the reaction CH3CH2I* → C2H5* + I* on Rh(111) precovered with 1.9 (MeCp) per nm² (1.57 nm² cell) was studied in rev-vdW-DF2, where its carbon-iodine distance in the activated complex (bond being broken) equals 2.85 Å, its ν$_{imag}$ of the transition state (magnitude, slab frozen) equals 284 cm-1, its q$_{Bader}$(ads) at the TS equals -0.05 e and its zero-point energy correction to the forward activation energy equals -0.08 eV.